Simulation summary

compound; case; theory; remark; electric quadrupole coupling constant C_Q of the O-17 nucleus [MHz]; electric field gradient asymmetry parameter
a-InGaZnO4 obtained at a quenching rate of 270 K ps⁻¹; "O atom (neighbours Zn at 1.91 Å (which has 4 O), In at 2.11 Å (5 O), In at 2.15 Å (3 O); 3.48 Å from the defect) at an O vacancy with one H 4.0 Å away (charge -1; as H on metal; the missing O was bonded to 2 In and 1 Ga; the metals nearest to the vacant site are Zn at 1.7 Å, In at 2.0 Å, In at 2.5 Å, Zn at 3.0 Å and Ga at 3.5 Å)"; LAK on r2SCAN geometries; "such values missed their lab check; a learned potential made the glass; it may ionize in a larger cell; metals trap two of the electrons, and in HSE06 such forms are almost never as stable as charge +1"; 4.81; 0.44